First-principles data

## tetragonal niobium arsenide (NbAs) (I4_1md), under uniaxial strain of +3% in the [100] direction, other dimensions fixed
PBEsol results
frequency of the lowest Γ-point optical mode (negative values denote imaginary frequencies): 143.6 cm-1